Simulation summary

BEEF-vdW gives the (001) Ni₆AuZn₅ surface [#10] (6.2 Å film) (remark: doubtful: the cell's symmetry or starting geometry may have kept it from a lower structure) a work function of 4.96 eV.